[r2SCAN molecular dynamics] rearranged form of bare β-Ga2O3(010), recoil ejection of Ga from the surface, kick along the outward normal to the Ga atom, which has 4 Ga-O bonds to the surface and lies 0.29 Å below the highest atom, 1.37 nm² cell at 0 K (remark: not checked against measurements): outward E_kin of Ga after escape (estimate for 15.96 eV recoil) = 2.25 eV